Simulation summary

| Compound | Symmetry | Case | Method | Remark | Result |
|---|---|---|---|---|---|
| YbAgBi | P6_3mc | point defect As_Bi, 1 in 12 | DFT (PBEsol) | - | substitution energy -0.39 eV |
| SiSb2Te4 | R-3m | sheet, 2 layers | DFT-LDA | - | mean electron mass 0.07 electron masses |
| Ca2PdCuAl4 | Amm2 | neutral point defect V_Al (12-fold site), 32-atom cell | rev-vdW-DF2 | - | density of states within about 0.4 eV of the Fermi level 0.442 states/eV per atom |
| (100) Mg3Ru surface | I4/mmm | 10.2 Å film | r2SCAN+SOC | doubtful: the cell's symmetry or starting geometry may have kept it from a lower structure | density of states within about 0.2 eV of the Fermi level 0.700 states/eV per atom |